DFT results

BiSc2Se(10-10) (R-3m), film 3.4 angstroms in thickness
functional: r2SCAN+D3(BJ)
remark: doubtful: it includes the strain energy of another functional's geometry
specific surface energy: 1.1 J m⁻²